We ran rev-vdW-DF2 on neutral interstitial oxygen in rhombohedral graphite (C) (R-3m) (calculated in a cell of 32 atoms) and found that its largest shift of a host atom is 0.184 Å.